Computed values

formula, symmetry, system, theory, result
(110)-oriented orthorhombic SSnTe surface, Imma, thickness t = 11.1 Å, SCAN+rVV10, ionization energy 5.69 eV
ScGe, P21/m, -, rMS-RPBEl, calculated VBM–CBM gap 0.00 eV